First-principles data

interstitial H near the Si(110)/SiO<sub>2</sub> interface (7.7 Å into the Si from interface 1, bonded to 2 Si at charge +1, bonded to 1 Si at charge -1) was studied in HISS (remark: one site in one model; the same calculation in HSE06 missed its lab check), where its thermodynamic transition level ε(+1/-1) relative to the Si valence band maximum equals 1.07 eV.